First-principles data

tetragonal BaAgSn in P4/nmm, No. 129 by DFT (r2SCAN) -> cell volume per atom 31.8 A^3/atom